Simulation summary

formula  space group  system  theory  result
Co<sub>3</sub>NiSi<sub>8</sub>  No. 139  +2% biaxial strain in the (001) plane, other dimensions held  DFT-PBE  DOS within ~0.4 eV of E<sub>F</sub> 0.297 states/eV per atom; elastic strain energy 11.42 meV per atom; direction-averaged in-plane stress σ<sub>ip</sub> (positive for tension) 6.872 GPa
ordered Mg<sub>0.5</sub>Zn<sub>0.5</sub>Se  No. 166  at 1.5 GPa  DFT-PBE  relative volume change -2.160 %
Ba<sub>5</sub>P<sub>4</sub>  No. 62  -  DFT-PBEsol  m<sub>h</sub>* (harmonic average over directions) 0.654 m₀
TiWN  No. 8  -  AM05  DOS within ~0.2 eV of E<sub>F</sub> 0.367 states/eV per atom
B20 NiSi  No. 198  -  revPBE  DOS within ~0.2 eV of E<sub>F</sub> 0.343 states/eV per atom
ZnPbS2  P4mm  at 1 GPa  rev-vdW-DF2  cell parameter a 4.830 Å; c lattice constant 3.783 Å; mass per unit volume 6.334 g/cc; nearest-neighbor distance averaged over all atoms 2.561 Å; shortest Pb–X distance (X in the first shell) 2.996 Å; maximum distance from Pb to its first-shell neighbors 3.142 Å
GaAlP2  P-4m2  -  DFT-r2SCAN  cell parameter a 3.867 Å; c lattice constant 5.463 Å; mass per unit volume 3.226 g/cc; nearest-neighbor distance averaged over all atoms 2.367 Å; shortest P–X distance (X in the first shell) 2.367 Å; maximum distance from P to its first-shell neighbors 2.367 Å
ZrSiO<sub>4</sub>  No. 3  -  AM05  conduction-band effective mass 1.80 m₀
Rh3Si2  P-3m1  -1% biaxial strain in the (0001) plane  MACE-MPA-0 (machine-learned potential)  lowest optical-branch frequency at the BZ center (negative for an imaginary mode) 174.7 cm^-1
Sc<sub>2</sub>InN<sub>3</sub>  No. 123  +3% uniaxial strain along [001]  DFT-PBEsol  average transverse strain -0.683 %
T′-Pr<sub>2</sub>CuO<sub>4</sub>  -  +1% biaxial strain in the (001) plane  DFT-PBE  computed bandgap 0.0 eV
VMoC  No. 156  +1% biaxial strain in the (11-20) plane  rev-vdW-DF2  DOS within ~0.2 eV of E<sub>F</sub> 0.513 states/eV per atom; mean carrier speed at the Fermi energy 4.466 10⁵ m/s; elastic strain energy 3.952 meV per atom; direction-averaged in-plane stress σ<sub>ip</sub> (positive for tension) 5.274 GPa